Computed values

crystal	space group	case	method	remark	result
KHgTlCl6	P312	-	HSE12s	-	electron effective mass 0.74 m0
rubidium strontium bismuth oxide RbSr2BiO5	Immm	-	LMBJ	-	electron effective mass 0.91 m0
C6H4S4	P-1	at 0.5 GPa	HSE12	doubtful	electron effective mass 2.21 m0
FePtSb6	C2/m	-	hybrid DFT (HSE06)	-	calculated energy band gap 0.4 eV
intermetallic FeCo2Sn	P4/mmm	biaxial ε∥ = -0.8%, (001) plane	PBEsol+SOC	-	calculated energy band gap 0.0 eV
Hf2Co3NiSi4	P-4m2	-	DFT (PBEsol)	-	V/N 13 A^3/atom
Ba2Ag4CuGe3	P-4m2	+1% biaxial strain in the (001) plane	PET-OMAD-S (machine-learned potential)	-	V/N 22 A^3/atom
intermetallic CoNi5	P-62m	biaxial ε∥ = -2%, (0001) plane	DFT (PBEsol)	-	V/N 10 A^3/atom
cadmium hafnium zirconium nitride Cd2HfZrN4	P2/m	-	HISS+SOC	-	V/N 13 A^3/atom
iridium copper nitride IrCuN4	Cmmm	-	HISS	-	density of states within about 0.2 eV of the Fermi energy 0.372 states/eV per atom
lutetium tin carbide Lu3SnC	Pm-3m	-	OFR2	-	density of states within about 0.2 eV of the Fermi energy 0.393 states/eV per atom
CaGeS2O8	R-3m	-	DFT (r2SCAN)	-	unit cell dimension a 5.399 Å; unit-cell edge length c 17.25 Å; density ρ 3.487 g/cc; average distance from each atom to its closest neighbor 1.626 Å
Ge2Bi2S2Te3	R3m	biaxial ε∥ = +1.6%, (0001) plane	rev-vdW-DF2	-	hole effective mass mh* harmonically averaged over directions 0.975 m0; strain energy Es 3.021 meV/atom; mean in-plane stress σ∥ (positive = tensile) 1.031 GPa
intermetallic DyRu2Pb2	I4/mmm	-	DFT (PBEsol)	-	density ρ 11.50 g/cc; average distance from each atom to its closest neighbor 2.793 Å; unit cell dimension a 4.521 Å; unit-cell edge length c 11.00 Å; average distance from the Pb site to its 5 nearest neighbors 2.666 Å
platinum sulfide PtS	P4_2/m	under +0.75% shear between [100] and [001]	PET-OMat-S (machine-learned potential)	-	strain energy Es 0.148 meV/atom; τ_shear 0.365 GPa
intermetallic PdPt3Al8	Pm-3m	-	DFT (r2SCAN)	-	formation energy -0.9 eV atom⁻¹